Formula; Case; Method; Remark; Isotropic hyperfine coupling a_iso(¹H) [MHz]; ¹H HFCC (smallest-magnitude principal component) [MHz]; ¹H HFCC (intermediate-magnitude principal component) [MHz]; ¹H HFCC (largest-magnitude principal component) [MHz]
InGaZnO₄ in a low-density amorphous state at 5.53 g/cm³; "H atom (neighbours In at 1.80 Å (which has 4 O), In at 2.04 Å (3 O); nearest O at 2.82 and 2.86 Å) at an O vacancy holding one H (charge 0; as H on metal; the missing O was bonded to 4 In; nearest metals In at 2.2 Å, In at 2.3 Å, In at 2.6 Å, In at 2.7 Å and Ga at 3.6 Å)"; LAK on r2SCAN geometries; "not checked against measurements; a learned potential made the glass; this form is never the stable one in HSE06"; 20.9; 16.6; 17.9; 28.1